Computed values

According to DFT (PBEsol), the band of the skeletal bend at N bonded to two C and Sn (mixed with the Sn-N stretch of N bonded to two C and Sn; skeletal bend at Sn bonded to three N and O; one mode per cell) at the reacting site after the step O-SiMe3* + Sn(NMe2)4 → O-Sn(NMe2)3* + SiMe3(NMe2) (earlier: SiMe3(NMe2) binds at O-H and loses NMe2 as HNMe2) on alpha-cristobalite SiO₂ (101) surface carrying 4.9 × 10¹⁴ single silanols/cm² (1.6 nm² surface cell) (remark: such values missed their lab check in r2SCAN+rVV10; the product may have lower forms) has a harmonic frequency ω of 301 1/cm.